CaBePH in P3m1, No. 156 by r²SCAN+D3(BJ) => calculated smallest direct gap 2.545 eV
KGaTe2 in I-42d, No. 122 by EV93 => calculated smallest direct gap 1.798 eV